formula; case; theory; remark; result
gas-phase dissociative electron attachment e⁻ + AsH(NMe2) → As(NMe2)⁻ + H; -; ωB97M-V//ωB97X-D3(BJ); not checked against measurements; thermochemical threshold energy at 0 K 2.08 eV
diamond cubic Si; Mn interstitial, in its lowest form at each charge; HSE06; -; "lowest principal value of the elastic dipole (positive if it expands the crystal) (charge 0) 1.5 eV; middle principal value of the elastic dipole (positive if it expands the crystal) (charge 0) 1.5 eV; highest principal value of the elastic dipole (positive if it expands the crystal) (charge 0) 3.6 eV"
W_4 on low-temperature (α) cristobalite SiO2(101), 4.9 Cl·nm⁻²; lowest form found, unreacted with the surface; HSE06+D3(BJ)//r²SCAN+rVV10; "the same calculation in r2SCAN+rVV10 missed its lab check; may include a change of the surface itself; rests on an intact structure that is metastable against reacting with the surface"; "binding energy per atom against isolated adatoms (positive if bound) 3.19 eV; binding energy per atom against free atoms (positive if bound) 3.65 eV; energy to split into adsorbed clusters of 2 and 2 atoms 6.05 eV"
amorphous InGaZnO4 (cooled at 270 K/ps); "O atom (bonded to 3 In and 1 Ga; 2.65 Å from the defect) at an O vacancy (charge 0; the missing O was bonded to 2 In and 1 Ga; nearest metals Ga at 1.6 Å, In at 1.7 Å, In at 2.5 Å, In at 3.5 Å and In at 3.5 Å)"; r²SCAN; "such values missed their lab check; a learned potential made the glass"; "quadrupole coupling C_Q of ¹⁷O 3.03 MHz; field-gradient asymmetry η 0.40"
Si(OSiH3)(OH)2-Cl + HF2⁻ (aqueous Si–Cl cleavage, cluster model of residual Cl in SiO2); 3 further explicit waters, etchant at 1 mol/L, associative path; PBE0-D3(BJ)/SMD//B3LYP-D4; this method missed its lab check; "Gibbs energy of the reactant complex relative to the separated reactants (25 °C) -0.7 kJ/mol; Gibbs energy of the first transition state relative to the separated reactants (Si-F forms, 25 °C) 34.1 kJ/mol; Gibbs energy of the intermediate relative to the separated reactants (adduct, 25 °C) 5.2 kJ/mol; Gibbs energy of the second transition state relative to the separated reactants (Si-Cl breaks, 25 °C) 11.1 kJ/mol; Gibbs energy of the product complex relative to the separated reactants (25 °C) -56.0 kJ/mol"
CH3NH2(ads) → CH2NH2(ads) + H(ads) on CoAl(110) with mixed Al/Co termination; -; RPBE//rev-vdW-DF2; -; "activation barrier from the adsorbed reactant 1.00 eV; energy of the transition state relative to the gas-phase reactant 0.51 eV"
an O vacancy in a stack of monoclinic HfO2(010) between TiN(001) electrodes with 3.7 more O per nm²; 2.0 Å from the electrode's outer plane at interface 1, at a site bonded to 2 Hf + 1 Ti, 9.4×10¹³ per cm²; HSE06; "one site in one model; only metastable here; includes a wider rearrangement of the stack; not checked against measurements"; "formation energy at the electrode's Fermi level (against O2 molecules) 5.99 eV; scavenging energy to move this site's O into the electrode (negative if favourable) (on an inner site of the electrode's N, which is pushed towards the interface or into it) 7.01 eV; scavenging energy to move this site's O into the electrode (negative if favourable) (in a vacancy of N that the electrode already has) 2.18 eV; energy to move this site's O to the nearer interface (negative if favourable) 3.83 eV"
the reaction HCO* → CH* + O* on Ru/Si-terminated CsCl-type RuSi(110); -; harmonic transition-state theory on rev-vdW-DF2; this method missed its lab check on barriers; "log10 of the forward rate constant in s⁻¹ (200 °C) 2.2; log10 of the forward rate constant in s⁻¹ (300 °C) 4.0; log10 of the forward rate constant in s⁻¹ (400 °C) 5.3; log10 of the backward rate constant in s⁻¹ (300 °C, per site at unit coverages) 0.9"
gaseous ZnMe(SMe2); name: (dimethyl sulfide)(methyl)zinc; ωB97M-V//ωB97X-D3(BJ); not checked against measurements; adiabatic ionization energy 4.96 eV
wurtzite ZnO; Au at the Zn position, charge -1, Au relaxed off the site, no free-carrier scattering, 1e20 defects/cm³; r²SCAN + T-matrix and Boltzmann transport; "this method missed its lab check on dopants that give free carriers; the defect's scattering is probably a little low; the longest shear waves are probably too slow"; "mean phonon-defect scattering rate (0.5 THz) 0.12 ns⁻¹; mean phonon-defect scattering rate (1 THz) 3.3 ns⁻¹"
amorphous Ga2O3; "Ga atom (neighbours O at 1.81, 1.83, 1.85 and 1.86 Å; nearest metal Ga at 3.02 Å; 4.39 Å from the defect) at an O vacancy (charge +1; the missing O was bonded to 3 Ga; nearest metals Ga at 1.7 Å, Ga at 2.0 Å, Ga at 2.3 Å, Ga at 3.1 Å and Ga at 3.6 Å)"; LAK on r²SCAN geometries; "not checked against measurements; a learned potential made the glass; the isotropic part lacks core polarization; this form is never the stable one in HSE06"; "isotropic ⁶⁹Ga hyperfine coupling 56.8 MHz; principal ⁶⁹Ga hyperfine value (smallest in size) 53.5 MHz; principal ⁶⁹Ga hyperfine value (middle in size) 54.3 MHz; principal ⁶⁹Ga hyperfine value (largest in size) 62.7 MHz"
elementary step C2H6* → C2H5* + H* on the Si-terminated (011) surface of PtSi (axes b < a < c); -; rev-vdW-DF2; -; "C-H distance in the transition state (breaking bond) 1.42 Å; magnitude of the transition state's imaginary frequency (rigid slab) 1176 cm-1; net Bader charge on the adsorbate in the transition state -0.22 e; zero-point correction to the forward barrier -0.14 eV"
amorphous In-Ga-Zn-O (In:Ga:Zn = 1:3:2); "Zn atom (bonded to 4 O; 3.16 Å from the defect) at an O vacancy holding two H (charge 0; as two H on metals; the missing O was bonded to 2 Ga and 1 Zn; nearest metals Ga at 1.9 Å, Ga at 2.0 Å, Zn at 2.2 Å, Ga at 3.1 Å and Ga at 3.2 Å)"; r²SCAN; "such values missed their lab check; a learned potential made the glass"; "quadrupole coupling C_Q of ⁶⁷Zn 24.6 MHz; field-gradient asymmetry η 0.66"
bare Ru(0001); "C atom (in CH3; bonded to 3 H, and to 3 Ru of the surface) of the adsorbed product of the step OMe* → O* + CH3* (earlier: OMe is adsorbed alone), coverage 0.99 per nm²"; r²SCAN ΔSCF on r²SCAN+rVV10 geometries; "not checked against measurements; the product may have lower forms"; "core-level C 1s binding-energy shift (relative to C bonded to 3 H and O in gaseous MeOH, after adding the adsorbate-free surface's work function) -3.35 eV; initial-state part of the C 1s shift (relative to C bonded to 3 H and O in gaseous MeOH, after adding the adsorbate-free surface's work function) 0.76 eV; final-state (screening) part of the C 1s shift (relative to C bonded to 3 H and O in gaseous MeOH, after adding the adsorbate-free surface's work function) -4.11 eV"
the Σ5 (310)[001] symmetric tilt grain boundary in CsCl-type RuAl; -; PBEsol; not checked against measurements; grain boundary energy 1.480 J/m²
[RuO3(OH)(H2O)] in aqueous solution; trigonal bipyramidal, doublet; ωB97M-V/SMD//B3LYP-D4 with 12 explicit outer waters; spin-contaminated; mean total intrinsic atomic orbital charge on the outer waters 0.16 e
polar orthorhombic (Pca21) HfO2 with Sr on 3.12% of the cation sites and compensating vacancies on 1.56% of the O sites; (111) film at +3% biaxial strain, one quasi-random Hf31SrO63 cell, single domain, axis 1 the long one and 3 along the polarization as counted from fluorite; r²SCAN+rVV10; "not checked against measurements; functionals disagree widely"; piezoelectric constant e33 -1.76 C/m²
gas-phase DI channel e⁻ + GaBr2I → 2e⁻ + GaBrI⁺ + Br; -; PBE0-D3(BJ)//ωB97X-D3(BJ); not checked against measurements; thermochemical threshold energy at 0 K 11.04 eV
CH2-bridged OSG (SiCOH) with CH2 at 25% of the bridging sites (modeled as Si32C16O48H32); reaction Si-O + HCl → Si-Cl + H-O of one molecule with one Si-O bond, at one 1.62 Å bond picked as typical, with the attacked Si bonded to 4 O, and the leaving O to 2 Si at an angle of 144° to the bond; r²SCAN+rVV10; "barely checked against measurements; the glass is a bond-switching model; probably about 0.2 eV too low, to judge by coupled cluster on molecules; the attacked bond doesn't fully break"; "transition-state energy (relative to the free gas and the empty glass) 1.41 eV; activation barrier (from the molecule's lowest state beside the bond) 1.76 eV"
Al_Ti substitutional defect in amorphous TiSi; mean over sites; PBEsol on r²SCAN geometries; "not checked against measurements; a learned potential made the glass"; substitution energy (against bulk Al and bulk Ti) 1.11 eV
antipolar orthorhombic (Pbca) ZrO2 with Sn on 3.12% of the cation sites and uncompensated vacancies on 3.12% of the O sites; stress-free, one quasi-random Zr31SnO62 cell; r²SCAN; not checked against measurements; calculated band gap (counting any defect levels) 1.4 eV
SiH_ads → H_ads + Si_ads on the (111) surface of copper; -; r²SCAN+rVV10//rev-vdW-DF2; the same calculation in rev-vdW-DF2 missed its lab check; activation barrier from the adsorbed reactant 0.49 eV
surface decomposition of MoI4* to MoI3* + I* on the Si termination of Mo3Si(110); -; rev-vdW-DF2; this method puts whole depositions too far uphill; reaction energy (each species adsorbed separately) -0.88 eV
nitrogen-doped 4H-SiC (P6_3mc) containing 1.0×10²¹ cm⁻³ of substitutional N_C (2.08% of that sublattice); periodic array of neutral dopants, site beside 4 Si (quasi-cubic), at the undoped r2SCAN lattice, site symmetry 3m, no spin-orbit coupling; TASK on r²SCAN geometries; "not checked against measurements; another form is close in energy, and other methods may prefer it"; number of free electrons per dopant 1